Computed values

compound & space group & theory & remark & highest Γ-point phonon frequency [cm-1] \\
\hline
HgCdO$_{2}$ & C2/m & r2SCAN meta-GGA & without LO-TO splitting & 644 \\
BiTiRuO6 & P312 & r2SCAN meta-GGA & without LO-TO splitting & 665 \\
Ca$_{2}$Al$_{2}$O$_{5}$ & Fmmm & r2SCAN meta-GGA & without LO-TO splitting & 826 \\
CuAlOTe & P4/nmm & r2SCAN meta-GGA & has imaginary modes; without LO-TO splitting & 610 \\
Lu$_{2}$MnS$_{4}$ & Fd$\bar{3}$m & r2SCAN meta-GGA & without LO-TO splitting & 343 \\
Pr3AsS5Cl2 & Cc & r2SCAN meta-GGA & without LO-TO splitting & 369 \\
SrCo(PO$_{4}$)$_{2}$ & C2/m & r2SCAN+U & without LO-TO splitting & 1153 \\
K2OsO2(OH)4 & I4/mmm & r2SCAN meta-GGA & has imaginary modes; without LO-TO splitting & 3846 \\
CoGaCrO4 & P4122 & r2SCAN+U & without LO-TO splitting & 693 \\
KMoO2(PO4) & Fddd & r2SCAN meta-GGA & without LO-TO splitting & 1164 \\
CsLi$_{2}$Cl$_{3}$ & Pbcn & r2SCAN+rVV10 & without LO-TO splitting & 431 \\
K2NiF4-type SrLaCoO$_{4}$ & I4mm & r2SCAN+U & without LO-TO splitting & 575 \\